Task: estimate the r2SCAN result for BaMo on amorphous HfO2 (remark: a learned potential made the glass).
Answer: work function Φ of the detached electrode 2.41 eV and work of separation W_sep without relaxation 2.46 J m⁻²

Task: estimate the r2SCAN with HSE06 band edges result for Sc5Si3 on Ge(110).
Answer: electron barrier height 0.434 eV and hole barrier height 0.219 eV

Task: estimate the r2SCAN+rVV10 result for the tetragonal YB4(100)/orthorhombic Ag2O3(110) interface (remark: this method failed a lab check: work of separation).
Answer: interface separation energy 5.86 J m⁻²

Q: What does r2SCAN+rVV10 give for Ga2SbAs [I-42d] (remark: the crystal is unstable)?
A: The energy released on reaction with solid magnesium is 0.76 eV per Mg atom.